DFT results

Q: What does AM05 give for MgY2Au in P4/mmm, #123?
A: The electronic density of states near the Fermi level (within about 0.2 eV) is 0.912 states/eV per atom and the average Fermi velocity is 3.107 10⁵ m/s.

Task: estimate the DFT (PBEsol) result for the (11-20) surface of Hf3TiBi2P2 in P3m1 (5.6 Å film) (remark: doubtful).
Answer: electronic density of states near the Fermi level (within about 0.2 eV) 0.342 states/eV per atom

Q: What does DFT (r2SCAN) give for Mg3La2Co2 in C2/m, #12?
A: The electronic density of states near the Fermi level (within about 0.2 eV) is 0.834 states/eV per atom, the spin polarization ratio near the Fermi energy is -19.99 % and the largest local magnetic moment (spin contribution) is 1.375 μB.

Task: estimate the hybrid DFT (HSE06) result for TiCuSn4(101) in P4/mcc, #124 (4.2 Å thick).
Answer: electronic density of states near the Fermi level (within about 0.2 eV) 0.385 states/eV per atom

Task: estimate the DFT (r2SCAN) result for Ca3Mg2In3 in Immm.
Answer: electronic density of states near the Fermi level (within about 0.2 eV) 0.375 states/eV per atom

Q: What does DFT (r2SCAN) give for SrMgAg(100) in P4/nmm, #129 (9.1 Å thick)?
A: The electronic density of states near the Fermi level (within about 0.2 eV) is 0.535 states/eV per atom.

Q: What does hybrid DFT (HSE06) give for Hf2Ni2Sn(101) in P42/mnm, #136 (9.7 Å thick)?
A: The electronic density of states near the Fermi level (within about 0.2 eV) is 0.396 states/eV per atom.

Task: estimate the r2SCAN+SOC result for the (10-10) surface of ScPt3Al2 in P63/mmc (7.4 Å film).
Answer: electronic density of states near the Fermi level (within about 0.2 eV) 0.631 states/eV per atom